Computed values

- B2 C1 Lu1 Ni2 in I4/mmm, No. 139, (100) facet, d_slab = 6.8 Å: LDA density of states within about 0.2 eV of the Fermi level 0.474 states/eV per atom
- C2 Si1 W1 in R3m, No. 160: PET-OMat-S (machine-learned potential) bulk modulus 216 GPa
- HfNi2Si2 (hafnium nickel silicide) in I4/mmm, No. 139, Ga substitutional on Si (GaSi), 1 of 10 replaced: GGA-PBEsol lattice constant a 3.722 Å, lattice constant c 9.636 Å, mean distance from the doped site to its 5 nearest neighbours 2.320 Å, change in volume per atom 0.845 %
- HfZrO4 in P-4m2, neutral Zr vacancy, 24-atom cell: GGA-PBEsol net spin moment of the cell 4 μB, largest spin moment on one atom 0.552 μB
- Co2Al5 intermetallic in P63/mmc, No. 194, Si substitutional on Al (SiAl) (next to 10 Al and 3 Co), 1 of 20 replaced: r²SCAN lattice constant a 7.579 Å, lattice constant c 7.509 Å, mean distance from the doped site to its 13 nearest neighbours 2.769 Å, change in volume per atom -0.430 %
- Nb4InC3 (niobium indium carbide) in P63/mmc, No. 194: GGA-PBEsol lattice constant a 3.140 Å, lattice constant c 24.75 Å
- InAlP2 (indium aluminum phosphide) in P3m1, No. 156, neutral In vacancy (VIn) (site 1 of 2), 32 atoms per supercell: LDA (remark: doubtful) net spin moment of the cell 1.016 μB
- S3 Se1 W2 in Cm, No. 8, two-dimensional (2D) nanosheet, 2 monolayers: PBE+D3(BJ) computed smallest direct gap 1.503 eV